DFT results

Formula	Space group	System	Functional	Remark	Result
Mo4IrPt3	Pmm2	(001) biaxial strain, ε = -2.25%	DFT (PBE)	-	DOS within ~0.2 eV of E_F 0.524 states/eV per atom
fluorite iridium oxide	Fm-3m	-	DFT (r2SCAN)	-	DOS within ~0.2 eV of E_F 0.448 states/eV per atom; avg. Fermi velocity v_F 4.724 10⁵ m/s
Mo3CrCN3	Pm	at 1.5 GPa	DFT (PBE)	-	DOS within ~0.2 eV of E_F 0.555 states/eV per atom
lanthanum aluminum germanide (LaAlGe)	I4_1md	-	RPBE+D3	doubtful	DOS within ~0.2 eV of E_F 0.233 states/eV per atom